Calculated properties

crystal & space group & system & functional & nearest P–W separation [Å] & d(P–nearest ideal W site) [Å] \\
\hline
W & Im-3m & interstitial P, most stable site, P next to 6 W & r2SCAN & 2.14 & 1.59 \\